DFT results

At the strained cells' stresses (r²SCAN) level, Hg2ZnS3 (Cmc21) (temperature: 300, bands: hse06, carriers: electrons, doping: 18) shows a longitudinal elastic constant supplied to AMSET of 92 GPa.
According to strained cells' stresses (r²SCAN), MgSb2O4 (P42/mbc) has a longitudinal elastic constant supplied to AMSET of 90 GPa.
According to strained cells' stresses (r²SCAN+rVV10), Ag2MgSiTe4 (I-4) has a longitudinal elastic constant supplied to AMSET of 64 GPa.
According to strained cells' stresses (r²SCAN), Zn2TeS (I-42d) (temperature: 600, bands: hse06, carriers: holes, doping: 19) has a longitudinal elastic constant supplied to AMSET of 102 GPa.
According to strained cells' stresses (r²SCAN+U), CaCu2O4 (I4_1/a) has a longitudinal elastic constant supplied to AMSET of 209 GPa.
At the strained cells' stresses (r²SCAN+rVV10) level, In3S6Sc (I4_1/amd) (temperature: 900, bands: hse06, carriers: holes, doping: 19) shows a longitudinal elastic constant supplied to AMSET of 91 GPa.
According to strained cells' stresses (r²SCAN+rVV10), AgInTe4Zn2 (I-4) (temperature: 600, bands: hse06, carriers: electrons, doping: 19) has a longitudinal elastic constant supplied to AMSET of 74 GPa.
At the strained cells' stresses (r²SCAN+rVV10) level, orthorhombic GeSe (temperature: 600, bands: hse06, carriers: holes, doping: 19) shows a longitudinal elastic constant supplied to AMSET of 56 GPa.
At the strained cells' stresses (r²SCAN) level, chalcopyrite GaLiTe2 shows a longitudinal elastic constant supplied to AMSET of 49 GPa.
At the strained cells' stresses (r²SCAN) level, In5P3S3 (Cm) (temperature: 900, bands: hse06, carriers: electrons, doping: 19) shows a longitudinal elastic constant supplied to AMSET of 72 GPa.
At the strained cells' stresses (r²SCAN+rVV10) level, FeSbS (P21/c) shows a longitudinal elastic constant supplied to AMSET of 278 GPa.
According to strained cells' stresses (r²SCAN+rVV10), Mg3HgTe4 (I-42m) (temperature: 600, bands: hse06, carriers: holes, doping: 19) has a longitudinal elastic constant supplied to AMSET of 57 GPa.
According to strained cells' stresses (r²SCAN), Al2S3 (R-3c) has a longitudinal elastic constant supplied to AMSET of 186 GPa.
According to strained cells' stresses (r²SCAN), AgInS5Zn3 (P1) has a longitudinal elastic constant supplied to AMSET of 104 GPa.
According to strained cells' stresses (r²SCAN+rVV10), Cs2PtS2 (Immm) has a longitudinal elastic constant supplied to AMSET of 65 GPa.
At the strained cells' stresses (r²SCAN) level, CMgN2 (R-3m) (temperature: 900, bands: hse06, carriers: holes, doping: 19) shows a longitudinal elastic constant supplied to AMSET of 147 GPa.
According to strained cells' stresses (r²SCAN+rVV10), ScB3O6 (C2) has a longitudinal elastic constant supplied to AMSET of 108 GPa.
According to strained cells' stresses (r²SCAN+rVV10), TlSeS2 (P1) has a longitudinal elastic constant supplied to AMSET of 23 GPa.
According to r2SCAN, ZnHfN2 (P3m1) (temperature: 600, carriers: electrons, doping: 19) has a longitudinal elastic constant supplied to AMSET of 325 GPa.
According to strained cells' stresses (r²SCAN+rVV10), CaTe3Zn2 (Cc) has a longitudinal elastic constant supplied to AMSET of 49 GPa.
According to strained cells' stresses (r²SCAN+rVV10), Cd3SSe2 (Cc) has a longitudinal elastic constant supplied to AMSET of 77 GPa.
According to strained cells' stresses (r²SCAN), rock-salt YN (Fm-3m) has a longitudinal elastic constant supplied to AMSET of 341 GPa.
At the strained cells' stresses (r²SCAN) level, BeO2Zn (I-42d) shows a longitudinal elastic constant supplied to AMSET of 301 GPa.
At the strained cells' stresses (r²SCAN+rVV10) level, Cu2GaInTe4 (I-4) (temperature: 600, bands: hse06, carriers: holes, doping: 19) shows a longitudinal elastic constant supplied to AMSET of 87 GPa.